Compound  Space group  Case  measured  Method  Remark  E<sub>vac</sub> − E<sub>VBM</sub> [eV]
(10-10) 2H-carborundum surface  P6<sub>3</sub>mc  10.7 Å slab, dangling bonds saturated with H  -  HSE06@PBE  -  5.53
N<sub>3</sub>Sc<sub>2</sub>Y  -  thin (110)-oriented layer, around 9 Å thick, {100} surface in the parent cubic setting, substitutional Ga on the outermost Y sites  -  GGA-PBE  -  4.38
(10-10) wurtzite cadmium(II) telluride surface  -  t<sub>film</sub> = 12.1 Å  CdTe (F-43m): ionisation energy 5.78 eV  HSE06@PBE  -  5.73
(110) Cl<sub>3</sub>HRb<sub>4</sub> surface  P4/mmm  t<sub>film</sub> = 12.9 Å  -  GGA-PBEsol  -  3.94
(11-20) Al<sub>2</sub>AsP surface  R3m  t<sub>film</sub> = 9.9 Å  -  rev-vdW-DF2  -  5.69
MoSSe  P6<sub>3</sub>mc  ultrathin sheet, 3L  -  DFT-LDA  doubtful  4.17
ZrS<sub>2</sub> (zirconium(IV) sulfide)  -  ultrathin sheet  -  HSE06 hybrid DFT  -  6.91
(001) GeO<sub>4</sub>Si surface  P2<sub>1</sub>  t<sub>film</sub> = 21.1 Å  -  GGA-PBEsol  -  8.08
Mo<sub>2</sub>S<sub>6</sub>W  Cm  ultrathin sheet, thickness 1 layer  -  optB86b-vdW  -  6.01
ScGaN2  P3m1  (11-20) surface, 10.2 Å film  -  GGA-PBEsol  -  4.16
Bi<sub>4</sub>SSe<sub>5</sub>  -  gallium-for-bismuth substitution (site 2 of 4) in a sheet, 1 in every 8 substituted  -  PBE0@PBE  -  6.56
BN (boron nitride)  P-6m2  ultrathin sheet, thickness 1 layer  -  GGA-PBEsol  -  5.90
AlTaO<sub>4</sub> (aluminium tantalate)  Pbcn  (010) face, t<sub>film</sub> = 5.6 Å  -  GGA-PBE  -  7.46
brucite-type FeH<sub>2</sub>O<sub>2</sub>  -  ultrathin sheet, 2L  -  vdW-DF  -  1.75
Al2B3P5  Cm  (010) surface, 3.4 Å film  -  HSE06@PBE  -  6.11
WSeTe  Pnma  sheet, 1 layer  -  HSE06@PBE  -  4.92